Computed values

compound & case & method & remark & intrinsic coercive field from the path's steepest slope (forward) [MV/cm] & intrinsic coercive field from the path's steepest slope (backward) [MV/cm] \\
\hline
polar orthorhombic (Pca21) HfO2 with Y on 6.25% of the cation sites and compensating vacancies on 1.56% of the O sites & (111) film, +3% biaxial strain, Hf30Y2O63 SQS cell, homogeneous polarization switching via the tetragonal phase & DFT-PBEsol & the same calculation in r2SCAN+rVV10 missed its lab check; the tetragonal structure is no minimum here, so the path may pass by others; real films switch at far lower fields & 14.6 & 4.6 \\
polar orthorhombic (Pca21) HfO2 with Gd on 6.25% of the cation sites and compensating vacancies on 1.56% of the O sites & Hf30Gd2O63 SQS (one configuration), (001) film strained biaxially by 0%, collective polarization reversal with role reversal of polar and spacer layers & DFT (LDA) & the same calculation in r2SCAN+rVV10 missed its lab check; real films switch at far lower fields & 18.1 & 15.8 \\
polar orthorhombic (Pca21) ZrO2 with La on 6.25% of the cation sites and Ta on 6.25% of the cation sites & Zr28La2Ta2O64 SQS (one configuration), (001) film strained biaxially by 0%, collective polarization reversal with role reversal of polar and spacer layers & DFT-r2SCAN & the same calculation in r2SCAN+rVV10 missed its lab check; real films switch at far lower fields & 6.8 & 7.4 \\
polar orthorhombic (Pca21) HfO2 with Ca on 3.12% of the cation sites and Ta on 6.25% of the cation sites & cell relaxed to zero stress, single Hf29Ta2CaO64 SQS, all units switched together through Pbcm, oxygen penetrating the cation planes & DFT (LDA) & the same calculation in r2SCAN+rVV10 missed its lab check; real films switch at far lower fields & 19.2 & 19.7 \\
polar orthorhombic (Pca21) Hf0.75Zr0.25O2 with Mg on 3.12% of the cation sites and compensating vacancies on 1.56% of the O sites & zero external stress, one special quasi-random Hf23Zr8MgO63 cell, domain-wall-free switching with interchange of the spacer and polar layers & DFT-PBEsol & the same calculation in r2SCAN+rVV10 missed its lab check; another path to the same state is lower; real films switch at far lower fields & 17.2 & 14.7 \\
HfO2, polar orthorhombic Pca21 structure, O sublattice 3.12% vacant with no charge compensation & film normal (001), -2% biaxial strain, Hf32O62 supercell, collective polarization reversal through Pbcm (No. 57), oxygen crossing the cation planes & DFT (LDA) & the same calculation in r2SCAN+rVV10 missed its lab check; real films switch at far lower fields & 21.2 & 21.1 \\
polar orthorhombic (Pca21) HfO2 with Sc on 6.25% of the cation sites and P on 6.25% of the cation sites & cell relaxed to zero stress, single Hf28Sc2P2O64 SQS, all units switched together through Pbcm, oxygen penetrating the cation planes & DFT-r2SCAN & the same calculation in r2SCAN+rVV10 missed its lab check; real films switch at far lower fields & 39.4 & 44.0 \\
Zn and Si co-doped wurtzite AlN (16.7% and 16.7% of cation sites, respectively) & (0001) film, +2% biaxial strain, Al32Zn8Si8N48 SQS cell, homogeneous polarization switching via the h-BN-like structure & DFT-PBEsol & the same calculation in r2SCAN+rVV10 missed its lab check; real films switch at far lower fields & 31.7 & 31.6 \\
polar orthorhombic (Pca21) HfO2 with Al on 3.12% of the cation sites and P on 3.12% of the cation sites & cell relaxed to zero stress, single Hf30AlPO64 SQS, all units switched together through Pbcm, oxygen penetrating the cation planes & DFT (LDA) & the same calculation in r2SCAN+rVV10 missed its lab check; a more distorted form of the stress-free polar phase is lower; real films switch at far lower fields & 32.0 & 30.8 \\
wurtzite-type ZnO containing La at 8.33% of cation sites and charge-balancing cation vacancies at 4.17% of cation sites & fully relaxed, one Zn42La4O48 SQS, uniform switching through the layered hexagonal (P6_3/mmc) structure & r2SCAN+rVV10 & this method missed its lab check; real films switch at far lower fields & 15.3 & 12.5 \\
wurtzite Al0.75Sc0.25N co-doped with Si on 4.17% of cation sites and C on 4.17% of anion sites & fully relaxed, one Al34Sc12Si2C2N46 SQS, uniform switching through the layered hexagonal (P6_3/mmc) structure & DFT (LDA) & the same calculation in r2SCAN+rVV10 missed its lab check; real films switch at far lower fields & 13.0 & 11.9 \\
polar orthorhombic (Pca21) ZrO2 with Nd on 6.25% of the cation sites and compensating vacancies on 1.56% of the O sites & (001) film, -2% biaxial strain, Zr30Nd2O63 SQS cell, homogeneous polarization switching via the tetragonal phase & DFT-r2SCAN & the same calculation in r2SCAN+rVV10 missed its lab check; real films switch at far lower fields & 8.3 & 3.4 \\